First-principles data

Formula & Case & Functional & Remark & Distance from O to the nearest host atom [Å] & Coordination number of O \\
\hline
one additional O atom incorporated in an amorphous Ti₆₀Ni₄₀ matrix & mean over cells, at the most stable site & r²SCAN & a learned potential made the glass & 2.04 & 6 \\